Simulation summary

Formula	Space group	Case	Method	Remark	Result
IrPdSi₂(100) surface	No. 31	3.5 Å thick film	r2SCAN	-	work function 4.73 eV
AlIn2F9	P-3m1	-	PBEsol	doubtful	hole mass (harmonic mean over directions) 2.748 m_e
Ti₂SnGeO₈	No. 71	-	PBEsol	-	volume 10.6 Å³/atom
RbKBrI(110) surface	No. 123	10.6 Å thick film	PBE+D3(BJ)	-	electron affinity 1.64 eV
SrCo₂As₂(101) surface	No. 139	11.1 Å thick film	PBE	-	theoretical band gap 0.00 eV
CuSn4	Ccce	(110) surface, 5.6 Å film	PBEsol	-	mean distance to the nearest neighbour 2.661 Å; distance between the film's outermost nuclei 4.484 Å; shortest distance between two atoms 2.640 Å
NiAg(112̄0) surface	No. 187	8.2 Å thick film	PBE	-	work function 4.22 eV
GePb₃C₃Sn	No. 8	-	PBE+D3	-	theoretical band gap 0.00 eV
antifluorite Rb₂S	No. 225	-	HSE06@PBE	-	theoretical smallest direct gap 3.288 eV
InAu₂BiSb₂	No. 160	-	PBE	-	lattice constant a 4.640 Å; lattice constant c 26.33 Å; density 9.752 g/cm³; mean distance to the nearest neighbour 2.892 Å; shortest distance between two atoms 2.833 Å
In₂AsP	No. 115	neutral V(In) defect, calculated in a cell of 32 atoms	PBEsol	doubtful: the moment doesn't fit the electron count, so bands are partly filled on this k-mesh	net spin moment of the cell 0.895 μB; largest spin moment on one atom 0.086 μB
LaYAl₂O₆	No. 155	Mg(Al) defect, substitution level 1/8	PBEsol	-	lattice constant a 5.339 Å; lattice constant c 12.92 Å; mean distance from the doped site to its 6 nearest neighbours 2.009 Å; change in volume per atom 1.638 %
LaPtGe(110) surface	No. 109	7.6 Å thick film	WC	-	density of states within about 0.2 eV of the Fermi level 0.749 states/eV per atom
Ba2S3	I41md	(110) surface, 8.6 Å film	PBEsol	-	theoretical smallest direct gap 2.107 eV
AlIn₂GaP₄	No. 111	-	r2SCAN	-	volume 22.9 Å³/atom
CdHgS₂	No. 115	neutral V(Hg) defect, 32-atom supercell, referenced to the pure elements	PET-OMat-S (machine-learned potential)	-	defect formation energy 2.64 eV
Zn₄ZrP₂As₂	No. 123	-	PBEsol	-	density of states within about 0.4 eV of the Fermi level 0.175 states/eV per atom
CoNiGeSi(110) surface	No. 25	4.4 Å thick film	PBEsol	-	surface energy 1.30 J/m2
TlAlPAs(010) surface	No. 6	14.6 Å thick film	HSE06+D3(BJ)	-	electron affinity 4.16 eV
PbBr₂	No. 166	ultrathin sheet, layer count 2	LDA	-	ionization energy 7.15 eV
Zn5Se2Te3	R3m	(11-20) surface, 8.4 Å film	PBE	-	electron affinity 3.49 eV
TiTaRu₂(110) surface	No. 123	4.3 Å thick film	WC	-	work function 4.18 eV
NaLiNb₂O₆	No. 146	F(O) defect (3-fold site), substitution level 1/24	PBEsol	-	lattice constant a 5.355 Å; lattice constant c 13.78 Å; mean distance from the doped site to its 3 nearest neighbours 2.218 Å; change in volume per atom 0.767 %
SrCaPCl(110) surface	No. 123	15.2 Å thick film	PBE	doubtful: it includes the strain energy of another functional's geometry	surface energy 0.28 J/m2